{"compound": "CaPb", "space_group": "#123", "method": "r2SCAN meta-GGA", "real permittivity ε′ at 633 nm": -6.0, "imaginary part of the relative permittivity at 633 nm": 7.1}
{"compound": "Y5HgSe4", "space_group": "I4/m", "method": "r2SCAN+rVV10", "real permittivity ε′ at 633 nm": -1.8, "imaginary part of the relative permittivity at 633 nm": 11}
{"compound": "TmNiGa4", "space_group": "Cmcm", "method": "r2SCAN meta-GGA", "real permittivity ε′ at 633 nm": -3.2, "imaginary part of the relative permittivity at 633 nm": 29}
{"compound": "Sc2CBi", "space_group": "#166", "method": "r2SCAN meta-GGA", "real permittivity ε′ at 633 nm": 1.2, "imaginary part of the relative permittivity at 633 nm": 13}